Computed values

Q: What does HSE06 give for V_As near the In0.5Al0.5As/In0.5Ga0.5As(001) interface, with the In0.5Al0.5As pseudomorphic (2.2 Å into the In0.5Al0.5As from interface 1, at a site bonded to 2 Al + 2 In, Fermi level at the VBM of In0.5Ga0.5As, against grey As) (remark: one site in one model; not checked against measurements)?
A: The formation energy (charge +3) is 3.21 eV, the formation energy (charge +2) is 3.18 eV, the formation energy (charge +1) is 2.58 eV, the formation energy (charge 0) is 3.41 eV and the formation energy (charge -1) is 4.07 eV.

Q: What does r2SCAN+rVV10 give for the I_Se defect in wurtzite CdSe (P63mc)?
A: The Bader charge of the I atom (defect charge +1) is -0.45 e.

Task: estimate the PBEsol result for the band of the symmetric Mo-N stretch of NH2 bonded to two Mo (2 modes per cell) at the reacting site after the step N2H4 → NH2* + NH2* (N2H4 dissociates at its N-N bond) on clean Mo(110) (in-plane cell area of 1.1 nm²) (remark: such values missed their lab check in r2SCAN+rVV10; the product may have lower forms).
Answer: harmonic wavenumber (intensity-weighted mean) 514 cm-1

Task: estimate the HSE06 ΔSCF result for an O atom (bonded to 4 La at 2.25 to 3.15 Å; 6.3 Å from the defect's centre; 4.9 Å into the amorphous La2O3 from the other interface) at an O vacancy (charge +2; 3.5 Å into the amorphous La2O3 from the interface) in a stack of amorphous HfO2 capped with amorphous La2O3 (remark: atoms' shifts narrowly missed their lab check; one small model of the interface; includes a wider rearrangement of the stack).
Answer: core-level O 1s binding-energy shift (relative to the same atom without the defect) 0.18 eV